Calculated properties

According to DFT-PBEsol, Ge substituting for Ga in Ga3Hf5 (P63/mcm) (16.7% Ge) has an a-axis length of 7.942 Å, a length of lattice vector c of 5.594 Å, a mean distance between the dopant and its 11 nearest neighbours of 2.932 Å and a per-atom volume change ΔV/V_0 of -0.585 %. At the PET-OMat-S (machine-learned potential) level, InBAlAs3 (Imm2) shows an average volume per atom of 21.8 Å^3/atom. According to MACE-MPA-0 (machine-learned potential), Ga6La2Mn (Fm-3m) has a bulk modulus B of 60 GPa. According to DFT-PBEsol, a (110)-oriented BrIRb2 surface (P4/mmm) (17.7 Å film) has a theoretical lowest direct band-gap energy E_dir of 3.994 eV. According to WC, Cd2Mg3Te6Zn (Cm) has a formation energy per atom of -0.56 eV/atom. According to DFT-r2SCAN, AsGa3InP3 (P1) has an average volume per atom of 22.1 Å^3/atom. At the DFT-PBE level, C2SiTa (P-4m2) shows an electronic density of states near the Fermi level (within about 0.4 eV) of 0.513 states/eV per atom. At the PET-OMat-S (machine-learned potential) level, FeP2Sc3Y3 (Amm2) shows a formation energy per atom of -0.72 eV/atom. According to DFT-PBE, a (100)-oriented S2Se2TeZn5 surface (I-4m2) (4.0 Å film) has a theoretical band gap of 1.78 eV. According to r2SCAN+SOC, vanadium substituting for Zr in C4Hf3Zr (Pmmm) (1 in 4) (remark: doubtful: it includes the strain energy of another functional's geometry) has a substitutional energy of 1.89 eV. At the DFT (LDA) level, a (110)-oriented CoNbPb surface (F-43m) (8.5 Å film) shows a theoretical band gap of 0.00 eV. According to DFT-PBEsol, a neutral native W interstitial in CMoW (P3m1) (27-atom cell, from the pure elements) has an E_form of 6.94 eV.